| Compound | Symmetry | System | Functional | Remark | Result |
|---|---|---|---|---|---|
| α-AlF$_3$(01-12) with one extra AlF$_3$ formula unit | - | ligand transfer F* + HCOOH → HCOO* + HF, which hands HCOO to the added Al atom (originally bonded to 5 F), surface area of 1.92 nm² per cell | transition-state theory on rev-vdW-DF2//r2SCAN+rVV10 | r2SCAN+rVV10 missed its lab check on barriers; a higher saddle may lie on the way; a lower path may exist; the barrier may be largely the molecule's release from another site; the products lie above the transition state | log10 of the rate constant of crossing the barrier in s⁻¹ (from the adsorbed state, 150 °C) -10.0; log10 of the rate constant of crossing the barrier in s⁻¹ (from the adsorbed state, 250 °C) -5.4; log10 of the rate constant of crossing the barrier in s⁻¹ (from the adsorbed state, 350 °C) -2.4 |
| near-interface Si dangling bond with three C back-bonds at SiO$_2$/4H-SiC(1-100) | - | 0.3 Å into the 4H-SiC from interface 2, total charge 0, reaction: Si• + H2 → Si-H + H | r2SCAN meta-GGA | one path at one site in one model; the end was held apart, and is no minimum; the same calculation in HSE06 missed its lab check | energy of the final state relative to the neutral dangling bond alone and H2 in the gas 0.87 eV |
| atomic F adsorbed on bare amorphous Al2O3 | - | coverage 0.90 per nm² | r2SCAN+rVV10 | one small patch, and a learned potential made the glass; a bond of the surface opens | deformation energy of the surface 3.98 eV; interaction energy of the deformed adsorbate and surface -7.31 eV; nonlocal dispersion term of the adsorption energy -0.07 eV; zero-point energy change on adsorption 0.07 eV; highest harmonic wavenumber of the adsorbate 607 cm-1 |
| a-InGaZnO (In:Ga:Zn = 1:2:1) | - | Ga atom (neighbours O at 1.84, 1.86, 1.97 and 2.06 Å; H at 1.66 Å; nearest metal In at 3.20 Å; 1.66 Å from the defect) at an O vacancy holding one H (charge -1; as H on metal; the missing O was bonded to 1 In, 2 Ga and 1 Zn; nearest metals Ga at 1.8 Å, In at 2.0 Å, In at 2.2 Å, Zn at 2.5 Å and In at 3.2 Å) | r2SCAN meta-GGA | such values missed their lab check; a learned potential made the glass; the structure isn't a minimum in HSE06; metals trap two of the electrons, and in HSE06 such forms are almost never as stable as charge +1; the sign means little, as η is near 1 | quadrupole coupling C_Q of ⁷¹Ga 19.3 MHz; field-gradient asymmetry η 0.89 |
| TaC | Fm-3m | Al migration by the vacancy mechanism, on Ta's site, paired with a vacancy of Ta | HSE06 on r2SCAN geometries | not checked against measurements; a hybrid on so coarse a k-mesh is unreliable in a metal; activation energies built on it missed their lab check | migration barrier (in all three dimensions) 5.17 eV |
| AlN(0001) with three NH$_2$ and one NH$_3$ per four surface Al atoms | - | reaction RuCpEt(CO)2 → Ru(C5H5)Et(CO)* + CO (RuCpEt(CO)2 = dicarbonyl(cyclopentadienyl)(ethyl)ruthenium), A = 1.00 nm² per cell | HSE06-D3(BJ)//r2SCAN+rVV10 | r2SCAN+rVV10 missed its lab check on barriers; a lower path may exist; the polar slab has an unscreened field | activation barrier (from the adsorbed state) 2.18 eV; transition-state energy (relative to the separated reactants) 1.53 eV |
| reaction MoHCp(CO)3(g) + 3/4 chd(g) → Mo(s) + 3/4 C6H6(g) + CpH(g) + 3/8 CH2CHCCH(g) + 3/2 CO2(g) | - | chd: 1,3-cyclohexadiene | ωB97M(2) with measured sublimation enthalpies | the same calculation in ωB97M-V missed its lab check | reaction enthalpy at 298 K 0.01 eV |
| reaction CN* → C* + N* on Mo/Si-terminated tetragonal MoSi2(110) | - | - | rev-vdW-DF2 | not checked against measurements | reaction energy (each species adsorbed separately) -1.27 eV |
| stepped (000-1) surface of 4H-SiC (bilayer step height), all other surface sites capped by H | - | reaction Br* + H* → HBr(g) (recombinative desorption) at two neighbouring atoms of a step's edge (Si-Br and Si-H), A = 2.62 nm² per surface cell | r2SCAN+rVV10 | this method missed its lab check on barriers; a spin crossing wasn't calculated; the saddle may be that of another motion | activation barrier 3.94 eV; reverse barrier (from the adsorbed products) 0.09 eV |
| HF$_2$⁻-induced rupture of the Ge–Ge bond in the model SiGe cluster Ge(GeH$_3$)(SiH$_3$)(OH)-GeH$_3$ in water | - | adduct-free direct pathway, 1 M etchant, 3 added explicit waters | ωB97M-V/SMD//B3LYP-D4 | this method missed its lab check; no saddle was found, so a constrained structure stands in for it | electronic energy of the first transition state relative to the separated reactants (Ge-F forms and Ge-Ge breaks) 58.4 kJ/mol |
| ZnO (P63mc) with Cd on 2.78% of the Zn sites (1.2×10²¹ cm⁻³) | - | periodic array of neutral dopants, at the undoped r2SCAN lattice, no spin-orbit coupling | TASK on r2SCAN geometries | not checked against measurements | shift of the valence band edge on doping (aligned at the host's cores) 0.021 eV; spectral weight kept by the valence band edge 98 %; share of the valence band edge on Cd 0.8 %; shift of the conduction band edge on doping (aligned at the host's cores) -0.039 eV; spectral weight kept by the conduction band edge 100 %; share of the conduction band edge on Cd 3.7 % |
| wurtzite GaN | - | gold interstitial, M$_{tot}$ = 0 μ_B at q = +1, M$_{tot}$ = 1 μ_B at q = 0, metastable state at q = +1 | HSE06 hybrid DFT | one vibration describes it poorly; from an extrapolated curve; such barriers missed their lab check, and real ones can be far lower | Marcus capture barrier (electron capture at charge +1) 0.13 eV; Marcus capture barrier (hole capture at charge 0) 0.93 eV |
| ferroelectric Pca2_1 HfO$_2$(001) film sandwiched between Ti(0001) electrodes under short-circuit conditions | - | 8 cation planes thick, hcp Ti strained to fit the film, abrupt single-domain model, polarization counted from cubic fluorite, at the interface that the polarization points away from | r2SCAN+rVV10 | not checked against measurements | distance from the film's outermost cations to the electrode's first plane 2.74 Å; buckling of the electrode's first plane 0.28 Å; Bader charge of the nearer half of the electrode 6.07 e/nm²; mean Bader charge of the film's outermost O -1.38 e; greatest height of the film's O beyond its outermost cations 1.69 Å |
| a-InGaZnO (In:Ga:Zn = 2:2:1) | - | O atom (neighbours In at 2.07 Å (which has 5 O), In at 2.09 Å (6 O), In at 2.12 Å (6 O)), pristine, quenched model 2 | r2SCAN ΔSCF | not checked against measurements; a learned potential made the glass | core-level O 1s binding-energy shift (relative to its element's mean in the defect-free film) -0.81 eV |
| splitting of surface-bound MoO$_2$(NH$_3$)Cl into surface-bound MoO$_2$(NH$_3$) and one chlorine adatom on the (001) face of beta-Mo$_2$N terminated by molybdenum and nitrogen | - | - | r2SCAN+rVV10//rev-vdW-DF2 | the same calculation in rev-vdW-DF2 missed its lab check; the barrier may be too low, as DFT didn't follow the whole path | activation barrier from the adsorbed reactant 0.50 eV |
| hydroxylated monoclinic HfO2(-111), with 2.3 terminal OH and 2.3 bridging OH per nm² | - | Cl atom (bonded to Cl; accepting an H bond from O) of intact adsorbed Cl2, coverage 0.76 per nm² | HSE06 ΔSCF on r2SCAN+rVV10 geometries | not checked against measurements; less sure, as electrons probably drifted into a level that the hole pulls down | core-level Cl 2p3/2 binding-energy shift (relative to Cl bonded to Cl in gaseous Cl2) -3.14 eV |